DFT results

With r2SCAN+U, we obtain for rhombohedral ZnNi3O2(SeO3)2 (R-3m, No. 166) (temperature: 300) (remark: without scattering by spins) a lattice thermal conductivity in its best direction at 300 K by the Boltzmann equation in r2SCAN+U of 8.27 W/(m K), a mean lattice thermal conductivity with one isotope of each element at 300 K by the Boltzmann equation in r2SCAN+U of 7.55 W/(m K), a lattice thermal conductivity along a at 300 K by the Boltzmann equation in r2SCAN+U of 8.27 W/(m K), a lattice thermal conductivity along b at 300 K by the Boltzmann equation in r2SCAN+U of 8.27 W/(m K) and a lattice thermal conductivity along c at 300 K by the Boltzmann equation in r2SCAN+U of 5.69 W/(m K). Calculations on orthorhombic CuPtO2 (Pmna, No. 53) (temperature: 300) with r2SCAN+U (remark: without scattering by spins) yield a lattice thermal conductivity in its best direction at 300 K by the Boltzmann equation in r2SCAN+U of 57.71 W/(m K), a mean lattice thermal conductivity with one isotope of each element at 300 K by the Boltzmann equation in r2SCAN+U of 53.12 W/(m K), a lattice thermal conductivity along a at 300 K by the Boltzmann equation in r2SCAN+U of 57.71 W/(m K), a lattice thermal conductivity along b at 300 K by the Boltzmann equation in r2SCAN+U of 42.42 W/(m K) and a lattice thermal conductivity along c at 300 K by the Boltzmann equation in r2SCAN+U of 55.72 W/(m K). Calculations on monoclinic MgFeV2O7 (Cc, No. 9) (temperature: 300) with r2SCAN+U (remark: without scattering by spins) yield a lattice thermal conductivity in its best direction at 300 K by the Boltzmann equation in r2SCAN+U of 2.74 W/(m K), a mean lattice thermal conductivity with one isotope of each element at 300 K by the Boltzmann equation in r2SCAN+U of 2.27 W/(m K), a lattice thermal conductivity along a at 300 K by the Boltzmann equation in r2SCAN+U of 1.93 W/(m K), a lattice thermal conductivity along b at 300 K by the Boltzmann equation in r2SCAN+U of 2.25 W/(m K) and a lattice thermal conductivity along c at 300 K by the Boltzmann equation in r2SCAN+U of 2.33 W/(m K). Calculations on tetragonal PbV4O9 (P4/n, No. 85) (temperature: 300) with r2SCAN+U (remark: without scattering by spins) yield a lattice thermal conductivity in its best direction at 300 K by the Boltzmann equation in r2SCAN+U of 5.09 W/(m K), a mean lattice thermal conductivity with one isotope of each element at 300 K by the Boltzmann equation in r2SCAN+U of 4.15 W/(m K), a lattice thermal conductivity along a at 300 K by the Boltzmann equation in r2SCAN+U of 5.09 W/(m K), a lattice thermal conductivity along b at 300 K by the Boltzmann equation in r2SCAN+U of 5.09 W/(m K) and a lattice thermal conductivity along c at 300 K by the Boltzmann equation in r2SCAN+U of 2.20 W/(m K). With r2SCAN+U, we obtain for tetragonal PbVO3 (P4mm, No. 99) (temperature: 300) (remark: without scattering by spins) a lattice thermal conductivity in its best direction at 300 K by the Boltzmann equation in r2SCAN+U of 13.38 W/(m K), a mean lattice thermal conductivity with one isotope of each element at 300 K by the Boltzmann equation in r2SCAN+U of 11.55 W/(m K), a lattice thermal conductivity along a at 300 K by the Boltzmann equation in r2SCAN+U of 13.38 W/(m K), a lattice thermal conductivity along b at 300 K by the Boltzmann equation in r2SCAN+U of 13.38 W/(m K) and a lattice thermal conductivity along c at 300 K by the Boltzmann equation in r2SCAN+U of 7.79 W/(m K). With r2SCAN+U, we obtain for Co3Mn7O11 (P21) (temperature: 300) (remark: without scattering by spins) a lattice thermal conductivity in its best direction at 300 K by the Boltzmann equation in r2SCAN+U of 2.89 W/(m K), a mean lattice thermal conductivity with one isotope of each element at 300 K by the Boltzmann equation in r2SCAN+U of 2.22 W/(m K), a lattice thermal conductivity along a at 300 K by the Boltzmann equation in r2SCAN+U of 2.09 W/(m K), a lattice thermal conductivity along b at 300 K by the Boltzmann equation in r2SCAN+U of 2.89 W/(m K) and a lattice thermal conductivity along c at 300 K by the Boltzmann equation in r2SCAN+U of 1.67 W/(m K). With r2SCAN+U, we obtain for tetragonal RbTlCu2O2 (P-4m2, No. 115) (temperature: 300) a lattice thermal conductivity in its best direction at 300 K by the Boltzmann equation in r2SCAN+U of 0.86 W/(m K), a mean lattice thermal conductivity with one isotope of each element at 300 K by the Boltzmann equation in r2SCAN+U of 0.84 W/(m K), a share of the heat-carrying phonons' scattering that is by four-phonon collisions at 300 K by the Boltzmann equation in r2SCAN+U of 14.8 %, a free path beyond which half of the heat is carried at 300 K by the Boltzmann equation in r2SCAN+U of 7.5 nm, a lattice thermal conductivity along a at 300 K by the Boltzmann equation in r2SCAN+U of 0.86 W/(m K) and a lattice thermal conductivity along b at 300 K by the Boltzmann equation in r2SCAN+U of 0.86 W/(m K). With r2SCAN+U, we obtain for tetragonal CuPdO2 (I4122, No. 98) (temperature: 300) (remark: without scattering by spins) a lattice thermal conductivity in its best direction at 300 K by the Boltzmann equation in r2SCAN+U of 61.91 W/(m K), a mean lattice thermal conductivity with one isotope of each element at 300 K by the Boltzmann equation in r2SCAN+U of 64.62 W/(m K), a lattice thermal conductivity along a at 300 K by the Boltzmann equation in r2SCAN+U of 61.91 W/(m K), a lattice thermal conductivity along b at 300 K by the Boltzmann equation in r2SCAN+U of 61.91 W/(m K) and a lattice thermal conductivity along c at 300 K by the Boltzmann equation in r2SCAN+U of 58.29 W/(m K).